Calculated properties

the BH<sub>3</sub>* → BH<sub>2</sub>* + H* step on an Ir(111) slab with 2.5 Me-amd per nm² already adsorbed (1.61 nm² cell, Me-amd: N,N'-dimethylacetamidinate) was studied in RPBE//rev-vdW-DF2 (remark: no saddle was found on the path; the clean surface's cell may differ in width; the clean surface's value is doubtful; further bonds break past the saddle; the top lies below the separated reactants or products), where its energy of the proposed path's top less that on the clean surface, both relative to the gas equals 0.13 eV. loss of one Cl from adsorbed Mo((CH<sub>3</sub>)<sub>3</sub>CN)2Cl<sub>2</sub> to give adsorbed Mo((CH<sub>3</sub>)<sub>3</sub>CN)2Cl and an adsorbed Cl atom on Mo(110) carrying 24.0 B per nm² (supercell area of 1.75 nm²) was studied in RPBE//rev-vdW-DF2 (remark: the barrier may be far too high, as the path may not begin at the reactant's lowest pose; the search may have missed a lower arrangement of the layer; no saddle was found on the path; the clean surface's value is doubtful), where its energy of the proposed path's top less that on the clean surface, both relative to the gas equals 2.41 eV. the surface reaction SiCl<sub>4</sub>_ad → SiCl<sub>3</sub>_ad + Cl_ad on Si-terminated Mo<sub>3</sub>Si(110) in the presence of 14.8 coadsorbed F per nm² (supercell area of 1.35 nm²) was studied in rev-vdW-DF2 (remark: this method missed its lab check on clean surfaces' barriers; the layer has a lower arrangement that the search missed; the barrier may be too high, as the path starts above the reactants' lowest state; the surface itself rearranges; the layer rearranges into a higher form than its reference, and a lower one may exist; may include a further rebuilding of the surface; no saddle was found on the path; the clean surface's value is doubtful), where its energy of the proposed path's top less that on the clean surface, both relative to the gas equals 2.03 eV. Within RPBE//rev-vdW-DF2, RuCl₂(CO)₃* + Al* → RuCl(CO)₃* + AlCl* on RuAl(100) (Al termination, precovered with 14.9 Al per nm²) (1.61 nm² cell) (remark: the surface itself rearranges; the layer is metastable; no saddle was found on the path; the clean surface's cell may differ in width) is found to have an energy of the proposed path's top less that on the clean surface, both relative to the gas of 0.97 eV. the reaction Nb(CH3)3Cl2* → Nb(CH3)3Cl* + Cl* on Si-terminated NbSi2(10-12) precovered with 6.5 CH3 per nm² (1.53 nm² cell) was studied in RPBE//rev-vdW-DF2 (remark: the barrier may be far too high, as the path may not begin at the reactant's lowest pose; the surface itself rearranges; the layer rearranges into a higher form than its reference, and a lower one may exist; may include a further rebuilding of the surface; no saddle was found on the path; it binds differently on the clean surface), where its energy of the proposed path's top less that on the clean surface, both relative to the gas equals 3.60 eV.